DFT (r2SCAN) run on amorphous Ga2O3, Ga atom (with a share of the trapped electrons; neighbours O at 1.84, 1.89 and 1.93 Å; nearest metal Ga at 2.49 Å; 1.61 Å from the defect) at an O vacancy (charge 0; the missing O was bonded to 3 Ga; nearest metals Ga at 1.6 Å, Ga at 1.6 Å, Ga at 3.0 Å, Ga at 3.1 Å and Ga at 3.8 Å) (remark: such values missed their lab check; a learned potential made the glass) finished: C_Q(⁷¹Ga) = 17.7 MHz, EFG asymmetry parameter η = 0.73